First-principles data

1. amorphous In-Ga-Zn oxide (In:Ga:Zn = 5:1:3), O atom (bonded to 1 In and 3 Zn; 3.35 Å from the defect) at interstitial H (charge +1; as a hydroxyl; nearest metals Zn at 2.6 Å, In at 2.8 Å, Zn at 2.8 Å, In at 2.9 Å and Ga at 3.0 Å): HSE06 on r2SCAN geometries (remark: such values missed their lab check; a learned potential made the glass; includes a lasting rearrangement of the glass) NQCC C_Q for ¹⁷O 2.17 MHz
2. amorphous In-Zn oxide (In:Zn = 1:1), O atom (bonded to 1 In and 3 Zn; 3.10 Å from the defect) at interstitial H (charge -1; as a hydroxyl; nearest metals In at 2.6 Å, In at 2.6 Å, Zn at 2.7 Å, In at 2.7 Å and In at 2.9 Å): HSE06 on r2SCAN geometries (remark: such values missed their lab check; a learned potential made the glass; it may ionize in a larger cell; metals trap two of the electrons, and in HSE06 such forms are almost never as stable as charge +1; the sign means little, as η is near 1) NQCC C_Q for ¹⁷O -2.70 MHz